Calculated properties

acetone adsorbed on Co(0001), with a full layer of H in fcc hollows, coverage 1.19 × 10¹⁴ cm⁻², molecular state by vdW-DF2 (remark: not checked against measurements; at best metastable, as a reacted form is lower in r2SCAN+rVV10) → adsorption energy, negative when adsorption is favourable -0.34 eV
CF3/Si(100) adsorption system, bare p(2×2) substrate with buckled dimers, coverage 0.85 × 10¹⁴ cm⁻², molecular state by r2SCAN+rVV10 (remark: this method missed its lab check; at best metastable, as a reacted form is lower in r2SCAN+rVV10) → adsorption energy, negative when adsorption is favourable -2.92 eV